## LaGeBO5 stillwellite (space group P3_1, No. 144)
DFT-HSE06 results
formation energy: -2.7 eV per atom